Calculated properties

We ran r2SCAN+SOC on a neutral In vacancy (next to 1 N) in In4NP3 [Pmm2] (32-atom cell) and found that its computed occupied-unoccupied gap is 0.000 eV.